Calculated properties

Calculations on orthorhombic CaMg2Ga10 (Fmmm) with DFT (r2SCAN) yield an absolute value of the nuclear quadrupole coupling constant of magnesium of 1.22 MHz and a highest ν_NQR(Mg) of 0.351 MHz. With DFT (r2SCAN), we obtain for HfTiP (P-62m) a bandgap calculated with spin–orbit coupling (SOC) of 0.00 eV. With DFT (r2SCAN), we obtain for tetragonal Mg5Pd4Zn4 (I4/m) an atomic volume of 16.7 Å³/atom. With r2SCAN+rVV10, we obtain for KGaBr3 (P21/m) a calculated minimum direct band gap of 3.63 eV. With r2SCAN+rVV10, we obtain for Ru-99 Moessbauer spectrometry of monoclinic La6Ru2PdBr3 (C2/m) an isomer shift (IS) at the Ru site relative to Ru metal of 0.52 mm/s, a nuclear quadrupole coupling constant of ruthenium of -0.57 mm/s, a main component V_zz of the EFG tensor at Ru of -7.35 ×10²¹ V/m² and an EFG asymmetry (Ru) of 0.80. With r2SCAN+rVV10 shifted to the HSE06 gap, we obtain for monoclinic ordered ZrTe0.5Se1.5 (C2/m) a n_c(589 nm) of 3.72, a n_b(589 nm) of 3.42 and an index of refraction for 589 nm light polarized perpendicular to the bc-plane of 3.09. Calculations on K2Li2US4 (C2/m) with DFT (r2SCAN) yield an average Bader charge of K of 0.83 e, an average Bader charge of Li of 0.87 e, an average Bader charge of U of 2.10 e and an average Bader charge of S of -1.37 e. Calculations on triclinic Eu2Co(SO4)2(TeO3)2 (P-1) with r2SCAN+U yield a Fermi-level density of states of 0.34 per eV per atom. Calculations on Zr2NiSn (P21/m) with DFT (r2SCAN) yield a Fermi-level density of states of 0.72 per eV per atom. Calculations on orthorhombic C6H4CuN4O2 (P2_12_12_1) with hybrid DFT (HSE06) yield a calculated energy band gap of 3.06 eV. Calculations on orthorhombic V12Zn3Ge (Pmmm) with DFT (r2SCAN) yield an average Bader charge of V of 0.39 e, an average Bader charge of Zn of -1.09 e and an average Bader charge of Ge of -1.45 e. With DFT (r2SCAN), we obtain for TlIn(CO3)2 (C2/c) a hole effective mass at 3° from [101] of 5.4 m0, a m*_h,b of 7.0 m0 and a hole effective mass at 11° from [10−1] of 9.7 m0. With DFT (r2SCAN), we obtain for orthorhombic YNi6Pt6 (Immm) a 4d-projected local density of states at the Fermi level per eV per yttrium atom of 0.24, a 3d-projected local density of states at the Fermi level per eV per nickel atom of 0.95 and a 5d-projected local density of states at the Fermi level per eV per platinum atom of 0.43. Calculations on tetragonal Sr3Mg2Zn (P4/mmm) with DFT (r2SCAN) yield a main component V_zz of the EFG tensor at Mg of -0.08 ×10²¹ V/m², an EFG asymmetry (Mg) of 0.00, an absolute value of the nuclear quadrupole coupling constant of magnesium of 0.376 MHz, a highest ν_NQR(Mg) of 0.113 MHz, a main component V_zz of the EFG tensor at Zn of -0.07 ×10²¹ V/m² and an EFG asymmetry (Zn) of 0.00. With DFT (r2SCAN), we obtain for NpCo2 (R3m) a ρλ product along the least favorable axis of 45.3 ×10⁻¹⁶ Ω m². With r2SCAN+rVV10, we obtain for tetragonal Ag2HgSnTe4 (I-42m) a reflectance (λ = 450 nm) of 31 %, a reflectance (λ = 550 nm) of 28 %, a reflectance (λ = 633 nm) of 30 % and a reflectance (λ = 650 nm) of 30 %. With r2SCAN+rVV10, we obtain for monoclinic K2TiI4Cl2 (C2/m) a m*_h,b of 0.53 m0, a hole effective mass along c of 0.68 m0 and an effective hole mass m_h along the reciprocal axis a* of 7.2 m0. Calculations on orthorhombic Mo2Ni6Ir (Fmmm) with DFT (r2SCAN) yield a density of states at the Fermi energy including spin-orbit interaction of 0.95 per eV per atom. With r2SCAN shifted to the HSE06 gap, we obtain for monoclinic Bi2Ge3S6 (C2/m) a calculated blueshift of the absorption onset from the bandgap of 0.24 eV, a direct absorption onset at α = 10 μm⁻¹ of 1.94 eV, an absorption coefficient at 589 nm from direct transitions of 19 per μm and a limiting efficiency of a 0.5-micrometre-thick solar cell based on the direct absorption spectrum of 21.7 %. With DFT (r2SCAN), we obtain for orthorhombic HfAsS (Immm) a mean Hf Bader volume of 12.7 Å³, a mean As Bader volume of 22.3 Å³ and a mean S Bader volume of 21.7 Å³. Calculations on tetragonal La5YMg2 (I4/mmm) with DFT (r2SCAN) yield a mean La Bader volume of 35.1 Å³, a mean Y Bader volume of 33.6 Å³ and a mean Mg Bader volume of 30.7 Å³. Calculations on LaNiIrSn2 (P4/nmm) with DFT (r2SCAN) yield a density of states at the Fermi energy including spin-orbit interaction of 0.43 per eV per atom. With DFT (r2SCAN), we obtain for monoclinic Tl2PbRh2O6 (C2/m) a conduction-band density-of-states effective mass of 0.89 m0, an effective density of states for electrons at room temperature of 2.1e+19 cm^-3, a gap to the next-higher conduction band of 0.97 eV, a valence-band hole effective mass of 2.0 m0, an effective hole mass for density of states calculations of 6.1 m0 and an effective density of states for holes at room temperature of 3.8e+20 cm^-3. With r2SCAN shifted to the HSE06 gap with spin–orbit coupling, we obtain for tetragonal SrMg2Bi2 (I4/mmm) a calculated blueshift of the absorption onset from the bandgap of 0.42 eV, a direct absorption onset at α = 10 μm⁻¹ of 1.48 eV, an absorption coefficient at 589 nm from direct transitions of 34 per μm and a limiting efficiency of a 0.5-micrometre-thick solar cell based on the direct absorption spectrum of 1.1 %.